O_i in a-InGaZnO4, at a site where it rests at charge 0 as a peroxide ion, with O bonded to Zn at 1.97 Å, Zn at 2.02 Å, In at 2.52 Å, and O bonded to Ga at 1.92 Å, In at 2.23 Å / DD-PBE0 (remark: a learned potential made the glass; not checked against measurements, and a related check on crystals missed; a single hole may be bound too weakly; one site in one model; a lower form of another sort isn't counted) / transition level below conduction band (0/-1) 0.72 eV / transition level below conduction band (-1/-2) 1.70 eV / transition level above valence band (0/-1) 2.71 eV / transition level above valence band (-1/-2) 1.72 eV